First-principles data

| Crystal | Symmetry | Theory | Remark | Formation energy per atom [eV atom⁻¹] |
|---|---|---|---|---|
| GeSiO4 | I-4 | DFT-PBE | - | -2.20 |
| BaPbZr2O6 | P4/mmm | DFT-PBE | doubtful: it includes the strain energy of another functional's geometry | -2.83 |